DFT results

Task: estimate the DFT (r2SCAN) result for ZrW2 [Fd-3m] (cell and coordinates from the r²SCAN meta-GGA).
Answer: ballistic conductance per area (across the (001) plane) 0.468 ×10¹⁵ S/m², ballistic conductance per area (across the (110) plane) 0.477 ×10¹⁵ S/m² and ballistic conductance per area (across the (111) plane) 0.475 ×10¹⁵ S/m²

Q: What does HSE06 ΔSCF on r2SCAN+rVV10 geometries give for a C atom (in C6H18N3Si; bonded to 3 H and N; C-N 1.48 Å) of reacted SiH(NMe2)3 (split into C6H18N3Si (on O and Zn) and H (on Ga)) on bare amorphous InGaZnO4 (coverage 0.86 per nm²) (remark: its lab check passed, but had no case like this; one small patch, and a learned potential made the glass; other products may be lower)?
A: The core-level C 1s binding energy (from the vacuum level of the adsorbate-free surface, calibrated to one measured line) is 291.98 eV.

Q: What does DFT (r2SCAN) give for an O atom (bonded to 2 In and 1 Ga; 2.79 Å from the defect) at an O vacancy (charge +2; the missing O was bonded to 1 In and 3 Zn; nearest metals Zn at 1.8 Å, Zn at 2.7 Å, In at 3.1 Å, Zn at 3.5 Å and Ga at 3.6 Å) in amorphous In-Ga-Zn oxide (In:Ga:Zn = 2:1:2) (remark: such values missed their lab check; a learned potential made the glass; includes a lasting rearrangement of the glass)?
A: The quadrupole coupling C_Q of ¹⁷O is 4.77 MHz and the field-gradient asymmetry η is 0.38.

Q: What does r2SCAN+rVV10//rev-vdW-DF2 give for the reaction HCN* → CN* + H* on Mo/Si-terminated tetragonal MoSi2(110) (remark: the same calculation in rev-vdW-DF2 missed its lab check; a much lower path may exist)?
A: The activation barrier from the adsorbed reactant is 1.68 eV and the energy of the transition state relative to the gas-phase reactant is -0.71 eV.

Q: What does DFT-PBEsol give for randomly placed interstitial N atoms in Cu [Fm-3m] (12.0 per 100 lattice sites)?
A: The density of states at the Fermi level is 0.33 states/(eV atom).

Task: estimate the DFT (r2SCAN) result for an In atom (bonded to 4 O; to 5 O without the defect; 3.84 Å from the defect) at an O vacancy holding one H (charge +1; as H on metal; the missing O was bonded to 1 In, 1 Ga and 2 Zn; nearest metals Ga at 1.7 Å, Zn at 2.1 Å, In at 2.5 Å, Zn at 2.8 Å and Zn at 3.5 Å) in In-Ga-Zn oxide (amorphous, 4:2:3 metal atomic ratio) (remark: not checked against measurements; a learned potential made the glass; without the cell's charged background, about 0.2 eV higher per unit of positive charge; with the core hole its sign may differ).
Answer: initial-state In 1s binding-energy shift (relative to its element's mean in the defect-free film) 0.16 eV and initial-state In 1s binding-energy shift (relative to the same atom without the defect) 0.05 eV

Task: estimate the rev-vdW-DF2 result for *CH2OH → *HCHO + *H on the Ni/Si-terminated NiSi(111) facet (remark: not checked against measurements).
Answer: reaction energy (each species adsorbed separately) -1.04 eV

Q: What does r2SCAN with half a core hole give for an O atom (neighbours Ga at 1.87 Å (which has 4 O), Zn at 1.98 Å (4 O), Zn at 1.99 Å (4 O), In at 2.54 Å (4 O); 3.35 Å from the defect) at an O vacancy (charge 0; the missing O was bonded to 2 In and 1 Ga; nearest metals Ga at 1.5 Å, In at 1.8 Å, In at 2.5 Å, Ga at 3.4 Å and Zn at 3.5 Å) in In-Ga-Zn oxide (amorphous, 3:1:2 metal atomic ratio) (remark: such values missed their lab check; a learned potential made the glass)?
A: The shift of the onset of the O K-edge absorption (relative to the same atom without the defect) is -0.76 eV and the shift of the centroid of the O K-edge absorption (relative to the same atom without the defect) is 0.06 eV.

Task: estimate the r2SCAN on HSE06 geometries result for a hydrogen interstitial paired with nitrogen incorporated on the oxygen sublattice (H_i–N_O) in monoclinic ZrO2 [P21/c] (charge +1, spin 1/2, on the O site with 3 Zr at a mean 2.09 Å, about C1 symmetry, nucleus: O with 4 Zr at 2.17 to 2.32 Å and 1 H at 2.31 Å, 2.79 Å from the atom with the most spin) (remark: this charge is never the stable one; in a test radical the isotropic part was over 25% off the all-electron value).
Answer: isotropic ¹⁷O hyperfine coupling a -2.82 MHz and axial ¹⁷O hyperfine coupling b (A∥ = a + 2b) -2.03 MHz

Task: estimate the transition-state theory on ωB97M-V//r2SCAN+rVV10 result for butanethiol adsorbed on α-cristobalite SiO2(101) with 4.9 NH2 per nm² (1.63 nm² cell, gas at 10 Pa) (remark: not checked against measurements; the slab has a lower form; the surface is metastable, as it has a lower form).
Answer: log10 of the equilibrium fractional coverage by the intact molecule, ignoring reactions (250 °C) -7.2

Q: What does B2GP-PLYP-D3(BJ)//ωB97X-D3(BJ) give for the gas-phase dissociative ionization e⁻ + RuCp(CO)2 → Ru(CO)2⁺ + Cp + 2 e⁻ (remark: not checked against measurements)?
A: The thermochemical threshold energy at 0 K is 11.98 eV.

Q: What does B2GP-PLYP-D3(BJ)//ωB97X-D3(BJ) give for the gas-phase dissociative ionization e⁻ + Pd(OH) → Pd + OH⁺ + 2 e⁻ (remark: not checked against measurements)?
A: The thermochemical threshold energy at 0 K is 15.13 eV.